Simulation summary

## La3Sn4 [Cmcm]
r2SCAN meta-GGA results
formation energy from the elements: -0.9 eV per atom

## Mn2O8Te3 [No. 15]
HSE06 hybrid DFT results
formation energy from the elements: -1.3 eV per atom

## InSn3Y2 [No. 38]
r²SCAN+rVV10 results
formation energy from the elements: -0.7 eV per atom

## pyrochlore Mo2O7Y2
r2SCAN meta-GGA results
formation energy from the elements: -2.9 eV per atom